Simulation summary

Sr2Cu2TiSe5 (C2/m) by MACE-MPA-0 (machine-learned potential) → frequency of the lowest Γ-point optical mode (negative values denote imaginary frequencies) -78.95 cm-1
4Hb-tantalum(IV) sulfide, biaxially strained by -1.5% in the (11$\bar{2}$0) plane by r2SCAN+D3(BJ) → frequency of the lowest Γ-point optical mode (negative values denote imaginary frequencies) 21.96 cm-1
M-yttrium orthotantalate (#15), +1% axial strain in the [100] direction by DFT-PBEsol → frequency of the lowest Γ-point optical mode (negative values denote imaginary frequencies) 111.1 cm-1
Pd$_{2}$Ga$_{3}$ (#164) by DFT-PBEsol → frequency of the lowest Γ-point optical mode (negative values denote imaginary frequencies) 99.94 cm-1